[r2SCAN with semicore states] non-crystalline InGaZnO4 formed by cooling at 270 kelvin per picosecond, O atom (bonded to 3 In and 1 Zn at 2.05 to 2.24 Å), defect-free, quenched sample 8 (remark: such values missed their lab check; a learned potential made the glass; the sign means little, as η is near 1): NQCC C_Q for ¹⁷O = -2.41 MHz